First-principles data

* AsMn [Pnma, no. 62], (001) surface, 8.9 Å slab: rev-vdW-DF2 near-Fermi-level density of states (DOS, window half-width ≈ 0.2 eV) 0.708 states/eV per atom, electron spin polarization in an energy window around EF -31.72 %, maximum atom-resolved spin moment 2.731 μB
* CTaTi [Imma, no. 74], (110) surface, 4.3 Å slab: r²SCAN near-Fermi-level density of states (DOS, window half-width ≈ 0.2 eV) 0.525 states/eV per atom
* 1T-S₂Ta, nanosheet, 2 ML: LDA near-Fermi-level density of states (DOS, window half-width ≈ 0.2 eV) 0.478 states/eV per atom
* BIn₂ [Pnnm, no. 58], (001) surface, 9.5 Å slab: GGA-PBE near-Fermi-level density of states (DOS, window half-width ≈ 0.2 eV) 0.425 states/eV per atom